Calculated properties

HSE06 hybrid DFT gives BInN$_2$ (P$\bar{3}$m1) a computed band gap of 0.00 eV.